Computed values

DFT-PBEsol predicts that Ge2STe (No. 8) has an average distance d_avg from Te to the 6 nearest atoms of 2.936 angstrom.